bilayer of boron phosphide on MoSSe (S-Mo-Se from the bottom) in AbA Cb stacking, anion positions in capital letters, lowest plane first, strained to remove the lattice mismatch / r2SCAN+rVV10 (remark: not checked against measurements) / E_rel vs. AbA Ba stacking: -21.36 meV per unit cell / interlayer distance between facing atomic planes: 3.477 Å / potential step (top vacuum minus bottom vacuum): 914.4 mV / interlayer shear phonon frequency with the layers treated as rigid: 26.4 cm⁻¹ / interlayer breathing mode frequency in the rigid-layer approximation: 54.6 cm⁻¹ / 2D electron density lost by the bottom layer to the top layer: -7.02 ×10¹² cm⁻²